Computed values

Task: estimate the LMBJ result for SiTeS (I212121).
Answer: electron band mass 0.55 m_e

Task: estimate the DFT (r2SCAN) result for rhombohedral ClPbTeTl (R3m).
Answer: electron band mass 0.22 m_e

Q: What does DFT-LDA give for monoclinic KLaRbTe4Y (P2/m) (remark: doubtful)?
A: The electron band mass is 0.45 m_e.

Task: estimate the DFT (PBEsol) result for tetragonal Bi2Cs2MgSr (P-4m2).
Answer: electron band mass 0.11 m_e

Q: What does hybrid DFT (HSE06) give for trigonal CsH6InRu (P312)?
A: The electron band mass is 1.33 m_e.

Q: What does HLE17 give for SrCaI3Br (C2/m)?
A: The electron band mass is 1.30 m_e.

Task: estimate the SG4 result for hexagonal BaHIO (P63mc).
Answer: electron band mass 0.33 m_e

Task: estimate the r2SCAN+rVV10 result for monoclinic Ba4CoFeO6 (C2/m) (remark: doubtful).
Answer: electron band mass 0.37 m_e

Task: estimate the BEEF-vdW result for Ta3VPt4Al4 (P-43m) (remark: doubtful: the gap is so narrow that the bands may be inverted).
Answer: electron band mass 0.14 m_e

Task: estimate the r2SCAN+D4 result for BaSrO4 (Cmmm).
Answer: electron band mass 0.59 m_e

Task: estimate the DFT (r2SCAN) result for CsLi2TaS4 (I-42m).
Answer: electron band mass 1.41 m_e

Q: What does rVV10 give for monoclinic Bi3ScSe4Te2 (Cm)?
A: The electron band mass is 0.25 m_e.

Task: estimate the mBJ result for tetragonal BeLiP (P4/nmm) (under uniaxial strain of +0.75% in the [001] direction).
Answer: electron band mass 0.35 m_e

Q: What does PBEsol+D3(BJ) give for tetragonal HIRb4Te (I4mm)?
A: The electron band mass is 0.45 m_e.

Task: estimate the optB88-vdW result for monoclinic Ga3P3S3Tl2 (Pm) (remark: doubtful: the gap is so narrow that the bands may be inverted).
Answer: electron band mass 0.08 m_e

Q: What does DFT (PBEsol) give for triclinic BBaTe3 (P1)?
A: The electron band mass is 0.89 m_e.